{"compound": "Zr8Sn4CN3(01-11) surface", "space_group": "P-3m1, #164", "method": "DFT (r2SCAN)", "γ_surf [J/m²]": 1.47}